DFT results

## In2SeS in P-6m2
PBE+D3(BJ) results
remark: without LO-TO splitting
top zone-centre optical mode: 275 1/cm

## Fe7Pd in Cmmm
optB88-vdW results
total magnetic moment per atom: 2.14 μ_B/atom

## HfZr2Nb2N5 in R3m, +1.6% biaxial strain in the (0001) plane
revTPSS results
D(E) averaged from about 0.2 eV below to about 0.2 eV above EF: 0.354 states/eV per atom

## titanium orthosilicate in Cmmm
GW (G₀W₀@PBE) results
calculated lowest direct bandgap: 2.789 eV

## Sc2SeTe2, sheet
PBEsol results
mean nearest-neighbour distance: 2.762 angstrom
vertical distance between the top and bottom atoms: 6.640 angstrom
unit cell dimension a: 3.999 angstrom
average distance from the Sc site to its 6 nearest neighbors: 2.854 angstrom

## tungsten in P63/mmc
PBE results
volumetric mass density: 18.44 g/cm³
mean nearest-neighbour distance: 2.778 angstrom
unit cell dimension a: 2.778 angstrom
lattice constant c: 4.954 angstrom
average distance from the W site to its 12 nearest neighbors: 2.865 angstrom
experiment: W (Im-3m): density = 19000 kg/m³ (293 K)

## Pb2SnNb3O9 in P-3m1
PBE results
D(E) averaged from about 0.4 eV below to about 0.4 eV above EF: 0.362 states/eV per atom

## BaCuTeF in P4/nmm
PBEsol results
wavenumber of the lowest-lying optical phonon at the Brillouin zone centre (negative if imaginary): -34.07 1/cm

## K3Mo2O7Cl in P63/mmc
PBEsol results
volumetric mass density: 3.213 g/cm³
mean nearest-neighbour distance: 2.120 angstrom
unit cell dimension a: 5.931 angstrom
lattice constant c: 15.49 angstrom
average distance from the Cl site to its 26 nearest neighbors: 3.714 angstrom

## La3Ni2Ge3 in Cmcm
PBE results
volume per atom: 22.1 Å3/atom

## Li2Y in Fd-3m
r2SCAN results
D(E) averaged from about 0.2 eV below to about 0.2 eV above EF: 0.847 states/eV per atom

## PbZnSSe in Amm2
PET-OMat-S (machine-learned potential) results
remark: doubtful: it includes the strain energy of another functional's geometry
formation energy per atom: -0.34 eV/atom